Calculated properties

We ran evGW@r2SCAN on ordered Mg$_{0.25}$Zn$_{0.75}$Se$_{0.25}$S$_{0.25}$Te$_{0.5}$ (space group Cm) and found that its calculated energy band gap is 2.9 eV. When CuAg2Sn4 (space group C2/m) is calculated with r2SCAN+rVV10, the enthalpy of formation is 0.1 eV/atom. When Ti$_3$VC$_2$P$_2$ (space group P3m1) is calculated with DFT-r2SCAN, the lattice parameter a is 3.154 Å, the unit-cell parameter c is 11.29 Å, the calculated density is 4.790 g/cc and the average nearest-neighbor distance is 2.222 Å. When Ca$_3$Al$_3$Sn$_2$NbO$_{14}$ (space group P321) is calculated with DFT (LDA) (remark: doubtful: it includes the strain energy of another functional's geometry), the enthalpy of formation is -2.9 eV/atom.